Calculated properties

compound	space group	system	theory	remark	result
monoclinic S4 Se2 Sn2 Zr1	Cm	uniaxial strain ε = +2.4% along [010]	HSE06+D3	-	lattice constant a 13.76 Å; lattice constant b 3.792 Å; lattice constant c 9.027 Å; density 4.534 g/cm³; mean distance to the nearest neighbour 2.566 Å; shortest distance from Se to its first shell of neighbours 2.659 Å
rhombohedral B4 C1 Cl6 O1	R3m	strained +1.5% in shear between [11-20] and [0001]	DFT (LDA)	-	energy relative to the unstrained cell 0.053 meV/atom; shear stress 0.059 GPa
tetragonal Ta-Co-Al compound TaCo2Al5	I4/mmm	-	PET-OMat-S (machine-learned potential)	-	lowest optical phonon at the zone centre (negative if imaginary) 127.5 cm⁻¹
tetragonal Li2MnCl4 (lithium manganese chloride)	I-42m	-	SOGGA	doubtful	hole mass (harmonic mean over directions) 2.608 m_e
monoclinic HfAl2F8 (hafnium aluminum fluoride)	C2/m	under biaxial strain of +2% in the (010) plane, other dimensions fixed	G0W0+BSE	-	binding energy of the lowest direct exciton 1.544 eV; energy of the lowest bright exciton 5.139 eV; refractive index at 589 nm with excitons 1.551
MgCdHgS3	C2221	-	hybrid DFT (HSE06)	-	density 4.862 g/cm³; mean distance to the nearest neighbour 2.486 Å; lattice constant a 5.829 Å; lattice constant b 17.41 Å; lattice constant c 5.837 Å
Sc2Ga4AlInO12	C2	+2% uniaxial strain along [100]	DFT-PBEsol	-	energy relative to the unstrained cell 2.011 meV/atom; uniaxial stress, positive in tension 3.164 GPa
ordered Sn0.5Ge0.5Te2	-	2D sheet	PBEsol+D3	doubtful	density of states within about 0.2 eV of the Fermi level 0.583 states/eV per atom